Simulation summary

Sc-substituted InGaZnO4 (R3m, 25% of the Ga sublattice, 3.1×10²¹ cm⁻³), host crystal with unmixed Ga and Zn layers at its undoped r2SCAN lattice constants, regularly spaced neutral dopants, without spin-orbit effects by TASK on r²SCAN geometries (remark: the same calculation in HSE06 missed its lab check) → computed doping-induced band gap change between the host-like band edges 0.270 eV
SiGe (F-43m) with Sn on 6.25% of the Ge sites (1.5×10²¹ cm⁻³), ordered alloy, periodic array of neutral dopants, at the undoped r2SCAN lattice, no spin-orbit coupling by LAK on r²SCAN geometries (remark: the same calculation in HSE06 missed its lab check) → computed doping-induced band gap change between the host-like band edges -0.043 eV